Formula	Case	Theory	Remark	O 1s core-electron binding energy (CEBE) minus its mean inside the monoclinic HfO2 without the defect [eV]
monoclinic HfO2(001) on amorphous SiO2	O atom (bonded to 4 Hf at 2.12 to 2.31 Å; 2.5 Å from the defect's centre; 5.2 Å into the monoclinic HfO2 from the interface) at an O vacancy (charge 0; 5.9 Å into the monoclinic HfO2 from the interface) in a stack	r2SCAN ΔSCF on HSE06 geometries	atoms' shifts narrowly missed their lab check; one small model of the interface	0.40